{"compound": "CuCNTe", "space_group": "R3m", "method": "PBEsol", "static dielectric constant": 6}
{"compound": "monoclinic Ag2CO3", "system": "at p = 2.5 GPa", "method": "r2SCAN", "remark": "without LO-TO splitting", "top zone-centre optical mode [1/cm]": 1532}
{"compound": "PdSn2", "space_group": "Pnnm", "method": "PBEsol", "DOS within ~0.2 eV of EF [states/eV per atom]": 0.390, "isotropic shear modulus μ (Hill approximation) [GPa]": 32.80, "VRH Young's modulus [GPa]": 87.66, "ħω_p (directional average) [eV]": 5.784, "ρ0λ averaged over transport directions [10⁻¹⁶ Ω m²]": 12.96, "Poisson's ratio (Voigt–Reuss–Hill average)": 0.337}
{"compound": "Y2C electride", "space_group": "No. 166", "method": "LAK", "DOS within ~0.2 eV of EF [states/eV per atom]": 0.593, "mean carrier speed at the Fermi energy [10⁵ m/s]": 1.949}